Computed values

Q: What does PBEsol on rescaled r2SCAN geometries give for Cl bound to the Mo vacancy in Mo2C (dimolybdenum carbide) (No. 60) (Cl with 3 Mo and 4 C neighbors, host C shifted to off-lattice positions) (remark: not checked against measurements; the lowest interstitial has a host atom off its site, which may take a high barrier to reach; in the undisturbed crystal it would dissolve less, bind to vacancies more strongly and perhaps move faster)?
A: The vacancy trapping energy of interstitial chlorine neglecting zero-point energy (positive when trapping is favorable) is 4.09 eV and the zero-point-corrected vacancy binding energy E_bind of interstitial Cl (ZPE from r2SCAN, positive when binding is favorable) is 4.10 eV.